Simulation summary

compound; space group; theory; remark; total magnetic moment per atom [μB per atom]
BaAg2Al3; No. 191; r²SCAN; -; 0.00
La7Mg5Hf3TaO24; No. 1; revTPSS; -; 0.00
V3O4; Fd-3m; r²SCAN; the magnetic order is undecided; 0.00
Ag2Ge13O24; No. 6; r²SCAN; -; 0.00
Ba5Ta24SiO66; No. 1; r²SCAN; -; 0.00
KScTe2; No. 166; r²SCAN+rVV10; -; 0.00
Na4RuIr3Ge4; No. 115; r²SCAN; -; 0.00
Ni5AlSiTe2; I4mm; r²SCAN; -; 0.00
Na2Sc2Hf5N8; No. 164; r²SCAN; -; 0.00
LiAg2CuSi2S6; No. 7; HSE06; -; 0.00
B2 LaAs; -; r²SCAN+rVV10; -; 0.00
Ti6N7; No. 164; r²SCAN; -; 0.00
zinc-blende BeS; No. 216; HSE06+D3; -; 0.00
ZnGaAlGeP4; I-4; r²SCAN+rVV10; -; 0.00
Zr28WAl13C14; No. 174; r²SCAN; the magnetic order is undecided; 0.01
CsNa2TaP8; No. 126; r²SCAN+rVV10; -; 0.00
ZnAl2S4; No. 164; r²SCAN+D4; -; 0.00
LiFeCrO4; Pnma; r²SCAN+U; -; 0.00
KNb6Ga2Sn2Sb4; No. 191; r²SCAN+rVV10; -; 0.00
BC2N; No. 8; r²SCAN+rVV10; -; 0.00
PN2H; No. 19; r²SCAN; -; 0.00
Cu2AuAl3O6; No. 164; r²SCAN; -; 0.00
Sc6Hf4C8Bi; No. 166; r²SCAN; -; 0.00
LiTiW3Si8N16; No. 160; r²SCAN; -; 0.00